{"compound": "anatase TiO2 co-doped with 1 Al and 1 Ta on Ti sites per 16 formula units", "system": "lowest-energy configuration found, zero stress, space group Pmm2", "method": "r2SCAN+rVV10", "remark": "not checked against measurements", "mean bond length of Ti [Å]": 1.944, "shortest bond of Ti [Å]": 1.888, "effective coordination number of Ti": 5.9, "largest displacement of Ti from its ideal site [Å]": 0.09, "mean bond length of Al [Å]": 1.911, "shortest bond of Al [Å]": 1.897}
{"compound": "W", "space_group": "#223", "system": "F–vacancy complex, the lowest of the inequivalent W sites, vacancies in equilibrium, under 1 bar each of HF and H2, if no compound forms", "method": "PBEsol on rescaled r2SCAN geometries", "remark": "not checked against measurements", "log10 of the solubility in F atoms per host atom (100 °C)": -75.3, "log10 of the solubility in F atoms per host atom (400 °C)": -43.4, "log10 of the solubility in F atoms per host atom (800 °C)": -28.6}
{"compound": "α-Al2O3", "space_group": "R-3c", "system": "interstitial Ni, in its lowest form at each charge", "method": "r2SCAN", "remark": "not checked against measurements", "transition level above valence band (+2/+1) [eV]": 3.83, "pressure coefficient of the transition level's height above the valence band (+2/+1) [meV/GPa]": -5, "pressure coefficient of the transition level's depth below the conduction band (+2/+1) [meV/GPa]": 55}
{"compound": "rock salt AlN with Zn on 12.5% of the cation sites and compensating vacancies on 4.17% of the N sites", "system": "stress-free, one quasi-random Al42Zn6N46 cell", "method": "r2SCAN", "remark": "the same calculation in r2SCAN+rVV10 missed its lab check", "energy relative to the wurtzite phase [meV per formula unit]": 371.5}
{"compound": "gas-phase EI fragmentation MoF3Cl3 + e⁻ → [MoF2Cl3]⁺ + F + 2e⁻", "method": "r2SCAN-D4//ωB97X-D3(BJ)", "remark": "not checked against measurements", "thermochemical threshold energy at 0 K [eV]": 12.50}
{"compound": "amorphous phase of In-Ga-Zn-O with 4:1:1 cation stoichiometry", "system": "In atom (bonded to 5 O; 3.88 Å from the defect) at interstitial H (charge -1; as H on metal; nearest metals Zn at 1.7 Å, Ga at 1.7 Å, Zn at 2.3 Å, Zn at 2.7 Å and Ga at 3.1 Å)", "method": "LAK on r2SCAN geometries", "remark": "such values missed their lab check, which had only other elements; a learned potential made the glass; usually not the lowest form at this charge; the sign means little, as η is near 1", "quadrupole coupling C_Q of ¹¹⁵In [MHz]": 48}
{"compound": "gas-phase reaction (CH3)3CNH2 → CH3C(CH3)NH2 + CH3", "method": "r2SCAN+rVV10//PBE0-D3(BJ)", "reaction enthalpy at 298 K [kJ/mol]": 303.7}
{"compound": "4H-SiC", "system": "C–Ti defect pair (C_{i}–Ti_{Si}), 4H structure, net charge 0, Cs-symmetric geometry", "method": "HSE06 at r2SCAN's lattice", "bond length C-C (at the defect) [Å]": 1.337}
{"compound": "reaction Co(acac)3(g) + AlH(CH3)2(g) → CoAl(s) + 11/5 CH2CCHCCH(g) + 6 CO(g) + 48/5 H2(g)", "system": "acac: acetylacetonate", "method": "optB88-vdW//rev-vdW-DF2", "remark": "this method missed its lab check, putting depositions too far uphill", "electronic reaction energy [eV]": 17.96, "reaction free energy with each gas at 1 bar (200 °C) [eV]": 4.71, "reaction free energy with each gas at 1 bar (300 °C) [eV]": 2.46, "reaction free energy with each gas at 1 bar (400 °C) [eV]": 0.20}
{"compound": "Zn at the (10-12)[1-210] symmetric tilt grain boundary in hcp Ru", "system": "dopant on Ru site, 2.92 dopant atoms/nm²", "method": "LAK + Landauer transport", "remark": "the same calculation in r2SCAN missed its lab check on pure metals' clean boundaries; may not be converged", "specific resistance added to the clean boundary's [fΩ m²]": 0.030, "specific resistance [fΩ m²]": 0.580, "mean electron reflection probability [%]": 50.3, "Landauer conductance per area [×10¹⁵ S/m²]": 0.8672}
{"compound": "polar orthorhombic (Pca21) ZrO2 with Ca on 3.12% of the cation sites and Mo on 3.12% of the cation sites", "system": "fully relaxed (zero stress), one Zr30CaMoO64 SQS realization, single ferroelectric domain, Voigt axes 1 ∥ long lattice vector and 3 ∥ P counted from fluorite", "method": "HSE06", "remark": "not checked against measurements", "piezoelectric constant e33 [C/m²]": -1.74, "piezoelectric constant e31 [C/m²]": -2.83, "piezoelectric constant e32 [C/m²]": -2.07, "piezoelectric constant e15 [C/m²]": -0.48, "piezoelectric constant e24 [C/m²]": 0.52}
{"compound": "LaAlO3 (perovskite)", "system": "(111) film at 0% biaxial strain, space group Imma, pseudocubic axes a ≤ b ≤ c", "method": "LDA", "remark": "the same calculation in r2SCAN+rVV10 missed its lab check; r2SCAN+rVV10 missed a lab check of how strain shifts anatase's soft mode", "soft-mode frequency along a [cm-1]": 181, "soft-mode frequency along b [cm-1]": 175, "soft-mode frequency along c [cm-1]": 175, "soft-mode share of the ionic permittivity along a": 0.77, "soft-mode share of the ionic permittivity along b": 0.44, "soft-mode share of the ionic permittivity along c": 0.42}
{"compound": "bilayer MoSe2 (0° twist, halfway between AbA BcB and AbA CaC)", "system": "anions in capital letters, lowest plane first, electric field D/ε0 applied along the stacking axis, positive bottom to top, atoms not allowed to move", "method": "LDA", "remark": "not checked against measurements", "energy relative to AbA BcB stacking at 2 V/nm [meV per unit cell]": 19.68}
{"compound": "amorphous HfO2 with 6.7 OH per nm²", "system": "reaction O-H* + WCl5 → O-WCl4* + HCl, 1.19 nm² cell, gas at 10 Pa", "method": "transition-state theory on rev-vdW-DF2//r2SCAN+rVV10", "remark": "this method missed its lab check on sticking probabilities; a higher saddle may lie on the way; one patch of a glass that a learned potential made; other bonds change too; the saddle may be that of another motion; with estimated vibrations", "log10 of the reverse rate constant in s⁻¹ (250 °C)": 12.5, "log10 of the reaction probability per collision (250 °C)": 0.0}
{"compound": "amorphous phase of In-Ga-Zn-O with 1:3:2 cation stoichiometry", "system": "O atom (bonded to 1 In, 2 Ga and 1 Zn at 1.89 to 2.36 Å), defect-free quenched configuration #2", "method": "HSE06 on r2SCAN geometries", "remark": "such values missed their lab check; a learned potential made the glass", "quadrupole coupling C_Q of ¹⁷O [MHz]": 3.89}
{"compound": "AlN", "space_group": "P63mc", "system": "ordered alloy with Fe on 1 of 8 Al sites, wurtzite structure, neutral Al7FeN8 cell of symmetry P3m1, in tension along [0001], other stresses relaxed", "method": "PBEsol", "true tensile stress (at 15% tensile strain) [GPa]": 39.4, "true tensile stress (at 16.6% tensile strain) [GPa]": 40.1, "true tensile stress (at 17.5% tensile strain) [GPa]": 39.7, "true tensile stress (at 18.8% tensile strain) [GPa]": 38.8, "true tensile stress (at 20% tensile strain) [GPa]": 36.2}
{"compound": "CH3CHOH adsorbed on Mo(110) precovered with 10.7 F per nm²", "system": "1.12 nm² cell", "method": "rev-vdW-DF2", "remark": "this method missed its lab check on clean surfaces; the layer rearranges into a higher form than its reference, and a lower one may exist; the layer has a lower arrangement that the search missed", "formation energy (against CH4(g), H2O(g) and H2(g)) [eV]": 1.21, "change in adsorption energy from the clean surface (positive if weaker) [eV]": 0.23}
{"compound": "gaseous Se(OH)⁻", "system": "singlet, anion of: hydroxoselenium", "method": "ωB97X-D3(BJ)", "zero-point energy [eV]": 0.341}
{"compound": "aqueous conversion of Zr(OH)4(H2O)2, HCO3⁻ and H⁺ into Zr(CO3)(OH)2(H2O)3 plus H2O", "system": "ligand, in any protonation state: carbonate", "method": "LC-ωPBE-D3(BJ)/SMD//B3LYP-D4 with no outer waters and a literature proton hydration energy", "remark": "not checked against measurements, and ωB97M-V/SMD's mean absolute error on binding constants is 8.1 log units", "log10 of the equilibrium constant at 25 °C": 12.3}
{"compound": "C2H2 on β-Si3N4(0001) with surface coverages of 6.0 NH2/nm² and 6.0 NH/nm²", "system": "coverage 0.67 × 10¹⁴ cm⁻², molecular state", "method": "r2SCAN+rVV10", "remark": "some Bader basins are ill defined", "net Bader charge on the adsorbate [e]": -0.02}
{"compound": "Rh(211): cyclo[CH2CH2CH2CH2CH2]* → cyclo[CH2CH2CH2CH2CH]* + H*", "method": "harmonic transition-state theory on rev-vdW-DF2", "remark": "this method missed its lab check on barriers", "log10 of the forward rate constant in s⁻¹ (200 °C)": 10.0, "log10 of the forward rate constant in s⁻¹ (300 °C)": 10.4, "log10 of the forward rate constant in s⁻¹ (400 °C)": 10.6, "log10 of the backward rate constant in s⁻¹ (300 °C, per site at unit coverages)": 6.0, "log10 of the reaction probability per collision from the gas (300 °C)": -0.2}
{"compound": "amorphous phase of In-Ga-Zn-O with 3:1:1 cation stoichiometry", "system": "In atom (bonded to 5 O and 1 H; to 6 O without the defect; 1.92 Å from the defect) at an O vacancy holding two H (charge 0; as two H on metals; the missing O was bonded to 3 In and 1 Ga; nearest metals Ga at 1.8 Å, In at 2.3 Å, In at 2.7 Å, In at 2.7 Å and In at 3.4 Å)", "method": "LAK on r2SCAN geometries", "remark": "such values missed their lab check, which had only other elements; a learned potential made the glass", "quadrupole coupling C_Q of ¹¹⁵In [MHz]": 173}
{"compound": "Cl_S in free-standing monolayer GaS", "method": "HSE06", "remark": "such values missed their lab check", "transition level above valence band (+1/0) [eV]": 2.17, "transition level below conduction band (+1/0) [eV]": 1.07, "transition level relative to the vacuum level (+1/0) [eV]": -4.61, "transition level above valence band (0/-1) [eV]": 2.39, "transition level below conduction band (0/-1) [eV]": 0.84, "transition level relative to the vacuum level (0/-1) [eV]": -4.38}
{"compound": "Si(100)-2×1 surface saturated with H–Si–Si–OH dimers, all oriented the same way within a row", "system": "O atom (in C3H6O2; bonded to C, and to Si of the surface) of reacted EtCOOH (inserted into a surface Si-Si bond), adsorption density 0.85 nm⁻²", "method": "PBEsol ΔSCF on r2SCAN+rVV10 geometries", "remark": "not checked against measurements; other products may be lower", "core-level O 1s binding-energy shift (relative to O bonded to C in gaseous EtCOOH) [eV]": -1.72}